Calculated properties

Crystal	Symmetry	Functional	Bulk modulus [GPa]
Mg2YCo2	I4/mmm	PET-OMat-S (machine-learned potential)	72
CuLuS$_3$Sr	Cmcm, #63	DFT (PBEsol)	64
Ge$_4$MoV	Cmmm, #65	SevenNet-0 (machine-learned potential)	147
BaO$_8$Se$_2$Sr	P-3m1, #164	MACE-MPA-0 (machine-learned potential)	49
CsKNa$_2$S$_2$	P4mm, #99	PET-OMAD-S+D3(BJ) (machine-learned potential)	28
AuHfZn	P-6m2, #187	PET-OMat-S (machine-learned potential)	124
Ge$_3$SeTe$_2$	Immm, #71	DFT (PBEsol)	59
Lu3H3I2ClBr3	Cm	PET-OMat-S+D3(BJ) (machine-learned potential)	29
Al$_3$GeRu$_4$	Pmmm, #47	PET-OMat-S (machine-learned potential)	201
Al$_2$AsInPSb	C2, #5	N12	66
LiSScTe	Cc, #9	DFT (PBEsol)	31
Cd2HgZn2S5	R3m	MACE-MPA-0 (machine-learned potential)	54
CdCsLiSeTe	C222$_1$, #20	SOGGA	22
ClKO$_2$Se	P2$_1$/m, #11	HSE06 hybrid DFT	7
MgO$_6$WZn$_2$	R3, #146	PET-OMat-S (machine-learned potential)	143
GaLaNY$_2$	P4/mmm, #123	PET-MAD-S 1.6 (machine-learned potential)	73
AgPY	P-6m2, #187	DFT (PBEsol)	103
Ta4NiAl	I422	EAM (force field)	151
AuIr$_2$Zn$_3$	P4/mmm, #123	PET-OMAD-S (machine-learned potential)	185
CsPS$_3$	Immm, #71	DFT (PBEsol)	9
Cu$_3$Si$_2$Sr	P6/mmm, #191	DFT (PBEsol)	98
In$_2$PTe	P4/mmm, #123	DFT (PBEsol)	63
In$_2$SbSe	P4/mmm, #123	HSE06 hybrid DFT	58
Hf$_2$Se$_3$Te$_3$Zr	P31m, #157	rVV10	31